{"formula": "AlPO4", "sg": "I-4, no. 82", "case": "-2.25% biaxial strain in the (001) plane, other dimensions held", "xc": "optB88-vdW", "theoretical bandgap energy [eV]": 5.90, "experimental value": "unstrained AlPO4 (phase not stated): optical gap = 8.1 eV"}